Computed values

Formula  Space group  Theory  Width of the energy range where the principal components of Re ε differ in sign [eV]  Mean imaginary dielectric constant ε₂ due to interband transitions at wavelengths of 800 to 2500 nm
KCo2In9  P6/mmm  r²SCAN  0.00  36
Zr3C2S  P63/mmc  r²SCAN  0.00  31
ZnAl2  P-3m1  r²SCAN  0.00  48
Sr3Tl5  Cmcm  r²SCAN  0.00  52
NaPt2Ga2  P4/mbm  r²SCAN  0.00  26
RhPd3  I4/mmm  r²SCAN  0.00  64
BaCuZn4  C2/m  r²SCAN  0.00  41
Mg14GaSb  P-6m2  r²SCAN  0.00  83